Computed values

formula & symmetry & case & functional & remark & maximum zone-center phonon frequency (no LO-TO splitting) [1/cm] \\
\hline
Cd3Se2Te & P3m1 & - & PBEsol & without LO-TO splitting & 189 \\
Hf$_{3}$BN$_{2}$ & Immm & -1.5% biaxial strain in the (001) plane & PBEsol & without LO-TO splitting & 694 \\
elpasolite K$_{2}$LiAlH$_{6}$ & - & - & LDA & without LO-TO splitting & 1507 \\
tungsten trioxide & P2$_{1}$/c & +2.4% shear strain between [001] and [010] & PBEsol & without LO-TO splitting & 1059 \\
gallium carbide (Ga$_{4}$C$_{3}$) & R$\bar{3}$m & - & PET-OMat-S (machine-learned potential) & without LO-TO splitting & 636 \\
scandium hafnium telluride (Sc$_{2}$HfTe$_{4}$) & Cmmm & +2% biaxial strain in the (001) plane & SevenNet-0 (machine-learned potential) & without LO-TO splitting & 176 \\
Ga$_{3}$SbAs$_{2}$ & I$\bar{4}$m2 & - & PBEsol & without LO-TO splitting & 249 \\
rubidium indium hydride (Rb$_{2}$InH$_{5}$) & I4mm & - & PBEsol & without LO-TO splitting & 1570 \\
Mg$_{4}$SeTe$_{3}$ & Pm & - & r2SCAN & without LO-TO splitting & 285 \\
Co2GaGe & Fm-3m & +4.5% biaxial strain in the (001) plane, other dimensions held & HSE06 & without LO-TO splitting & 188 \\
Pt2Mo-type VNi$_{2}$ & - & +3% uniaxial strain along [001] & HSE06 & without LO-TO splitting & 279 \\
Pb$_{2}$SnSTe$_{2}$ & P3m1 & - & r2SCAN & without LO-TO splitting & 178 \\
cesium silver aluminum fluoride (CsAgAlF$_{6}$) & C2 & - & HSE06 & without LO-TO splitting & 618 \\
sodium lithium selenide (NaLiSe) & P4/nmm & - & LDA & without LO-TO splitting & 419 \\
CdMg6S7 & R3m & - & PBEsol & without LO-TO splitting & 410 \\
Ga$_{4}$SnSb$_{2}$Te & I$\bar{4}$2m & - & r2SCAN & without LO-TO splitting & 238 \\